First-principles data

Compound, Space group, Case, Theory, Substitution energy [eV]
VTi3C3N, R3m, "As substituting for N, 1 in 4", r2SCAN, 5.17
cubic zinc(II) sulfide, -, "Be_Zn, sublattice concentration 1/16", PBEsol, -0.42